DFT results

Ba2CuO2I [R-3m] was studied in r2SCAN, where its E_f equals -2.21 eV per atom. ordered LaTe0.5S0.5 [P63/mmc] was studied in PET-MAD-S 1.6 (machine-learned potential), where its E_f equals -2.13 eV per atom. GaNbTi2 [Fm-3m] was studied in LDA, where its E_f equals -0.30 eV per atom. WTiGeSi3 [C2] was studied in PBEsol, where its E_f equals -0.44 eV per atom. NbLuO4 [Cmc21] was studied in r²SCAN+rVV10, where its E_f equals -3.35 eV per atom. Within PET-OMAD-S (machine-learned potential), ordered In0.375Ga0.625Sb [R3m] is found to have an E_f of -0.09 eV per atom. Within optB86b-vdW, BiBa4Sb3O10 [P1] (remark: doubtful: it includes the strain energy of another functional's geometry) is found to have an E_f of -2.25 eV per atom. Co2RuGeSi2 [P4mm] was studied in r2SCAN, where its E_f equals -0.27 eV per atom. Within LAK, Ti2GeSi2 [Immm] is found to have an E_f of -0.36 eV per atom. Within PET-OMat-S (machine-learned potential), SnCaP2 [I-42d] is found to have an E_f of -0.50 eV per atom. Within HSE06, TiRhZn [P4mm] is found to have an E_f of -0.67 eV per atom. Within SevenNet-0 (machine-learned potential), Al3Fe2Ca [P4/mmm] is found to have an E_f of -0.17 eV per atom. ordered Sn0.25Ge0.75Se0.25S0.5Te0.25 [Pm] was studied in LDA (remark: doubtful: it includes the strain energy of another functional's geometry), where its E_f equals -0.23 eV per atom. Within SevenNet-l3i5 (machine-learned potential), TaAg2AsO6 [P-1] is found to have an E_f of -1.43 eV per atom. Ta3Sb [Pm-3m] was studied in RPA@r²SCAN, where its E_f equals -0.08 eV per atom. Within HSE06, RhCuNa2Cl6 [R3] is found to have an E_f of -1.25 eV per atom.